Simulation summary

Compound  System  Theory  Remark  Result
Ca-doped InGaZnO₄ (R3m, 25% of Zn sites substituted, 3.1×10²¹ cm⁻³)  crystalline, Ga and Zn in distinct layers, ordered neutral dopants, lattice constants fixed at pristine r2SCAN values, SOC neglected  r²SCAN  not checked against measurements  electron–dopant coupling strength (RMS matrix element × cell volume, Δk = 1.12 Å⁻¹, 2.69 eV from the CB edge) 29 eV Å³
InGaZnO4 (R3m) with Sr on 25% of the Zn sites (3.1×10²¹ cm⁻³)  crystal with Ga and Zn in separate layers, periodic array of neutral dopants, at the undoped r2SCAN lattice, no spin-orbit coupling  r²SCAN  not checked against measurements  electron–dopant coupling strength (RMS matrix element × cell volume, Δk = 1.12 Å⁻¹, 2.69 eV from the CB edge) 41 eV Å³
ZnO:Mo (P63mc, [Mo] = 1.2×10²¹ cm⁻³, 2.78% of Zn sites)  neutral dopant in a 3m configuration, repeated periodically, cell clamped at the dopant-free r2SCAN lattice, SO coupling ignored  HSE06 on r2SCAN geometries  not checked against measurements  electron–dopant coupling strength (RMS matrix element × cell volume, Δk = 0.60 Å⁻¹, 1.05 eV from the CB edge) 9 eV Å³
As-substituted 4H-SiC (P63mc, dopant concentration 7.6×10²⁰ cm⁻³, 1.56% of C positions)  ordered neutral h-site dopants, 4 Si neighbors, undoped-host lattice (r2SCAN), site sym. 3m, w/o SOC  HSE06 on r2SCAN geometries  not checked against measurements; another form is close in energy, and other methods may prefer it  electron–dopant coupling strength (RMS matrix element × cell volume, Δk = 1.18 Å⁻¹, 0.00 eV from the CB edge) 130 eV Å³